Within hybrid DFT (HSE06), Ba2HfS2Se2 [I4/mmm] is found to have a calculated band-gap energy of 1.44 eV.
Within DFT (PBEsol), SrNbO3 [R-3m] is found to have a calculated band-gap energy of 0.00 eV.
Within HISS, a (0001) slab of Nb₃N₂ [R3̄c] (slab thickness = 10.3 Å) is found to have a calculated band-gap energy of 0.00 eV.
A (010) surface slab of ScPdAu₄ (≈9-Å-thick layer with the outermost Au substituted by Cu, indices in the ordered crystal's lattice basis) was studied in DFT (r2SCAN), where its calculated band-gap energy equals 0.00 eV.
CdBe₂HgTe₄ [I4̄2m] was studied in hybrid DFT (HSE06), where its calculated band-gap energy equals 1.67 eV.
Within DFT (r2SCAN), the (110) surface of ZrNbRu2 [Fm-3m] (9.0 Å film) is found to have a calculated band-gap energy of 0.00 eV.
Within DFT (LDA), KBS₂ [R3̄c] is found to have a calculated band-gap energy of 2.63 eV.
A two-dimensional structure of Cu₂SnBr₆ [R3̄] (2-layer) was studied in rVV10, where its calculated band-gap energy equals 0.00 eV.
The (100) surface of SrCuZnGe2 [P4/nmm] (6.4 Å film) was studied in HSE03, where its calculated band-gap energy equals 0.00 eV.
Within DD-RSH-CAM, BiSbGa2O6 [Cm] is found to have a calculated band-gap energy of 4.02 eV.
A (110) slab of Zr₃Mn₂Zn [P4/mmm] (slab thickness = 6.8 Å) was studied in DFT (PBEsol), where its calculated band-gap energy equals 0.00 eV.
Ca₄MgS₅ [Immm] was studied in DD-r2SCANH, where its calculated band-gap energy equals 4.12 eV.
BaCa₃W₂O₆F₈ [P1] was studied in DFT (LDA), where its calculated band-gap energy equals 3.57 eV.
A (101) slab of Y₅CuGa₄ [P4/mmm] (slab thickness = 6.8 Å) was studied in HISS, where its calculated band-gap energy equals 0.00 eV.
Within hybrid DFT (HSE06), a (001) slab of Ru₂CuAl₃ [Pmma] (slab thickness = 12.6 Å) is found to have a calculated band-gap energy of 0.00 eV.
A (110) slab of Y₂RhPd [Fm3̄m] (slab thickness = 7.3 Å) was studied in DFT (r2SCAN), where its calculated band-gap energy equals 0.00 eV.